* Si3H8 on (110)-oriented tetragonal MoSi2 with a mixed Mo/Si terminating layer: detailed balance with unit sticking on RPBE//rev-vdW-DF2 (remark: the same calculation in rev-vdW-DF2 missed its lab check on binding energies; an adsorbate has partly split) log10 k_des (s⁻¹) at 200 °C -0.2, log10 k_des (s⁻¹) at 300 °C 3.2, log10 k_des (s⁻¹) at 400 °C 5.5
* cyclic CH2CH2CH2CH2CH2CH2 adsorbed on the Mo(110) surface: detailed balance with unit sticking on optB88-vdW//rev-vdW-DF2 (remark: the same calculation in rev-vdW-DF2 missed its lab check on binding energies) log10 k_des (s⁻¹) at 200 °C 7.6, log10 k_des (s⁻¹) at 300 °C 8.9, log10 k_des (s⁻¹) at 400 °C 9.7
* HF(ads) on Ru(0001): detailed balance with unit sticking on rev-vdW-DF2 (remark: this method missed its lab check on binding energies) log10 k_des (s⁻¹) at 200 °C 11.9, log10 k_des (s⁻¹) at 300 °C 12.2, log10 k_des (s⁻¹) at 400 °C 12.3